crystal	space group	theory	volume [Å3/atom]
Cs1 Cu2 O2 Tl1	#59	r²SCAN+U	22